Task: estimate the GAM result for the (0001) surface of RuRh3 intermetallic in P6_3/mmc, #194 (6.5 Å slab) (remark: doubtful: it includes the strain energy of another functional's geometry).
Answer: surface formation energy 2.1 J m-2